1. Co₂Tb₃Ge₃ [#63]: r²SCAN formation energy -0.73 eV atom⁻¹
2. Zn₂CdMgS₄ [#121]: r2SCANh formation energy -1.13 eV atom⁻¹
3. Pd8GaGe2 [Immm]: r²SCAN formation energy -0.47 eV atom⁻¹
4. TiMgN₂ [#141]: HSE06 formation energy -1.40 eV atom⁻¹
5. Ga₇PdBa₂ [#115]: r²SCAN formation energy -0.55 eV atom⁻¹
6. Al₈Fe₄Lu [#139]: r²SCAN formation energy -0.38 eV atom⁻¹
7. calcium metagermanate [#88]: HSE06 formation energy -2.39 eV atom⁻¹ [experiment: CaGeO3 (triclinic, P-1): formation enthalpy -1285.3 kJ/mol, or -2.6642 eV/atom (298 K)]
8. W3Sn [Pm-3n]: r²SCAN formation energy 0.39 eV atom⁻¹
9. IrMnHf₂ [#225]: r²SCAN formation energy -0.61 eV atom⁻¹
10. Y₄SbSe₃ [#166]: r²SCAN formation energy -1.85 eV atom⁻¹
11. LiP₅ [#33]: HSE06+D3 formation energy -0.25 eV atom⁻¹
12. InBiBa₂S₅ [#36]: HSE06 formation energy -1.39 eV atom⁻¹
13. Ni₃Co₃Fe [#146]: r²SCAN formation energy -0.03 eV atom⁻¹
14. LaSr₃Si₈ [#115]: r²SCAN formation energy -0.49 eV atom⁻¹
15. In5Se5Br [Pmn21]: r²SCAN formation energy -0.70 eV atom⁻¹
16. In₂MgLi₅ [#166]: r²SCAN formation energy -0.29 eV atom⁻¹
17. AlPd₂Ba [#59]: r2SCAN+rVV10 formation energy -0.74 eV atom⁻¹
18. CuAl2-type NiTa₂: r2SCAN+rVV10 formation energy -0.26 eV atom⁻¹
19. β-diboron trioxide: r²SCAN formation energy -2.53 eV atom⁻¹ [experiment: B2O3 (phase not stated): formation enthalpy -1273.5 kJ/mol (298.15 K)]
20. Ga₃PdSr₂ [#191]: r²SCAN formation energy -0.59 eV atom⁻¹
21. Sn₂SeS [#14]: r2SCAN+rVV10 formation energy -0.50 eV atom⁻¹
22. Sn₃TlTe₄ [#65]: r2SCAN+rVV10 formation energy -0.29 eV atom⁻¹
23. NaSbTe₂ [#166]: r²SCAN formation energy -0.54 eV atom⁻¹
24. Mg₂LaP₂ [#164]: PBEsol formation energy -1.00 eV atom⁻¹
25. SiTe2 [I-42d]: HSE06+D3 formation energy -0.05 eV atom⁻¹
26. PaLaS₄ [#166]: r2SCANh formation energy -2.20 eV atom⁻¹
27. FeCaTeO₆ [#5]: r²SCAN formation energy -1.79 eV atom⁻¹
28. Rh₃Ca₄ [#15]: r²SCAN formation energy -0.36 eV atom⁻¹
29. Au₇Rb₃ [#65]: r²SCAN formation energy -0.31 eV atom⁻¹
30. TiNaK₂OF₅ [#79]: r²SCAN formation energy -3.31 eV atom⁻¹
31. In₇Ba₂Li [#115]: r2SCAN+rVV10 formation energy -0.51 eV atom⁻¹
32. BiHoS₃ [#62]: r²SCAN formation energy -1.40 eV atom⁻¹